Simulation summary

* the first transition state in the aqueous cleavage of the Si-As bond of SiH2(OH)-AsH2 (a cluster model of arsenic-doped silicon) by OH⁻ with N(CH3)4⁺, 3 further explicit waters, etchant at 1 mol/L, its parts already together, associative path; at this point: Si-O forms and H transfer: B3LYP-D4/C-PCM Si–As_LG distance (LG: leaving group) 2.403 Å, imag. freq. (abs. value) 444 1/cm, interatomic distance r(Si-O) for the developing bond 2.131 Å, forming bond–leaving group bond angle 85 °